DFT results

When the Ag-Si pair (Ag_Zn–Si_Zn) in zincite (zinc oxide) (charge +1, atom: Ag with 4 O at 2.21 to 2.44 Å, part of the defect) is calculated with r²SCAN ΔSCF (remark: such values missed their lab check, which had only other elements), the Ag 3d BE shift referenced to the silver-on-zinc defect with charge -1 is 1.00 eV, the Ag 3d initial-state CLS vs. Ag_Zn (q = -1) is 1.01 eV and the Ag 3d XPS shift due to final-state effects (referenced to silver substituting for zinc in the -1 charge state) is -0.01 eV.